Computed values

When lanthanum replacing scandium in Au2IrSc (P4/mmm, #123) (1/8 substitution) is calculated with r²SCAN, the substitutional energy is 1.21 eV.
We ran PBEsol on Si substituting for In in InAl3N2P2 (Pm) (1 in 4) and found that its substitutional energy is -0.70 eV.
When Cl substituting for Se (site 1 of 5) in W3MoS3Se5 (P3m1) (1 in 15) is calculated with rev-vdW-DF2 (remark: doubtful), the substitutional energy is 0.93 eV.
We ran AM05 on hafnium replacing titanium in TiV3 (Fm-3m, #225) (1/8 substitution) (remark: doubtful: it includes the strain energy of another functional's geometry) and found that its substitutional energy is 0.42 eV.
When Pd substituting for Mo (site 2 of 2) in β-MgMoO4 (C2/m) (1 in 4) is calculated with AM05 (remark: doubtful: it includes the strain energy of another functional's geometry), the substitutional energy is 10.94 eV.
We ran rev-vdW-DF2 on copper replacing gallium in AlBa2Ga (R3m, #160) (1/7 substitution) (remark: doubtful: it includes the strain energy of another functional's geometry) and found that its substitutional energy is 1.03 eV.
We ran r²SCAN on chromium replacing vanadium (6-fold site) in Ta4V9 (R-3m, #166) (1/36 substitution) and found that its substitutional energy is 0.09 eV.
When iridium replacing titanium in ilmenite-type O3TiZn (1/8 substitution) is calculated with AM05 (remark: doubtful: it includes the strain energy of another functional's geometry), the substitutional energy is 8.02 eV.
When gallium replacing silicon in O5SiZn2 (Imm2, #44) (1/4 substitution) is calculated with LDA (remark: doubtful: it includes the strain energy of another functional's geometry), the substitutional energy is 5.03 eV.
We ran r²SCAN+rVV10 on cobalt replacing iron in F3Fe (I4_1/amd, #141) (1/8 substitution) and found that its substitutional energy is 1.82 eV.
When antimony replacing arsenic (next to 6 Ti) in AsCNbTi (P-6m2, #187) (1/8 substitution) is calculated with r²SCAN-L (remark: doubtful: it includes the strain energy of another functional's geometry), the substitutional energy is 1.36 eV.
We ran PBEsol on silicon replacing germanium in chalcopyrite As2GeZn (I-42d, #122) (1/10 substitution) and found that its substitutional energy is -0.17 eV.
When hydrogen replacing oxygen (4-fold site) in GeO8Zr3 (Fmm2, #42) (1/16 substitution) is calculated with TM (remark: doubtful: it includes the strain energy of another functional's geometry), the substitutional energy is 5.36 eV.
We ran r²SCAN+rVV10 on lead replacing antimony in Br6Li2RbSb (R-3, #148) (1/4 substitution) and found that its substitutional energy is 0.00 eV.
When niobium replacing uranium (10-fold site) in Al2Si3U3 (I4cm, #108) (1/12 substitution) is calculated with MS0 (remark: doubtful: it includes the strain energy of another functional's geometry), the substitutional energy is -1.32 eV.
When As substituting for Sb (next to 4 Al) in GaAl3Sb4 (Amm2) (1 in 16) is calculated with PET-MAD-S 1.6+D3(BJ) (machine-learned potential), the substitutional energy is -0.60 eV.
When bromine replacing tellurium (7-fold site) in Au2CuTe4 (C2/m, #12) (1/16 substitution) is calculated with r²SCAN (remark: doubtful: it includes the strain energy of another functional's geometry), the substitutional energy is -0.41 eV.
When Hf substituting for Zr (site 2 of 3) in Zr3Al2 (P42/mnm) (1 in 24) is calculated with r²SCAN, the substitutional energy is 0.16 eV.
When Fe substituting for Hf in HfO2 (P42/nmc) (1 in 16) is calculated with r²SCAN, the substitutional energy is 8.02 eV.
When palladium replacing cadmium in wurtzite CdSe (1/18 substitution) is calculated with PBEsol, the substitutional energy is 2.19 eV.
When sodium replacing barium in rhombohedral BaO3Ti (1/9 substitution) is calculated with PBEsol, the substitutional energy is 4.76 eV.
We ran PET-OMAD-S (machine-learned potential) on zirconium replacing scandium in ScTe (P6_3/mmc, #194) (1/16 substitution) and found that its substitutional energy is 0.91 eV.
We ran MACE-MPA-0 (machine-learned potential) on silicon replacing bismuth in BiCu2O4 (C2/c, #15) (1/4 substitution) and found that its substitutional energy is -1.46 eV.
We ran optB86b-vdW on In substituting for Mg (next to 6 Mg and 8 Y) in Mg3Y4Ga (P4/mmm) (1 in 12) (remark: doubtful: it includes the strain energy of another functional's geometry) and found that its substitutional energy is -1.13 eV.
When nickel replacing tin in pyrite-type O2Sn (1/16 substitution) is calculated with r²SCAN+rVV10, the substitutional energy is 4.23 eV.
We ran r²SCAN on tungsten replacing tantalum in Co3CuNbTa (R3m, #160) (1/4 substitution) and found that its substitutional energy is 0.78 eV.
We ran PET-OMat-S (machine-learned potential) on La substituting for Ba in Ba2Ag3GaAl4 (C222) (1 in 6) and found that its substitutional energy is -0.75 eV.
We ran HSE06 on lead replacing scandium (site 1 of 2) in AlN6Sc4Y (Pmmm, #47) (1/8 substitution) (remark: doubtful: it includes the strain energy of another functional's geometry) and found that its substitutional energy is 7.34 eV.
We ran r²SCAN+SOC on Cd substituting for Zn in La6CoZn2 (P-62m) (1 in 6) (remark: doubtful: it includes the strain energy of another functional's geometry) and found that its substitutional energy is -0.20 eV.
When boron replacing carbon (next to 3 Hf and 3 Nb) in C4HfNb2Ta (R3m, #160) (1/16 substitution) is calculated with SevenNet-0 (machine-learned potential), the substitutional energy is 0.47 eV.
When gallium replacing boron in a sheet of BSe (1/32 substitution) is calculated with PBEsol+D3 (remark: doubtful: it includes the strain energy of another functional's geometry), the substitutional energy is 0.38 eV.
We ran HSE06 on gallium replacing silicon in HfNi4Si2 (P4_2/mnm, #136) (1/8 substitution) and found that its substitutional energy is 1.06 eV.